Calculated properties

We ran optB88-vdW on tetragonal Ca₃BiClBr₂ (P4/mmm) and found that its m_e* is 0.39 mₑ.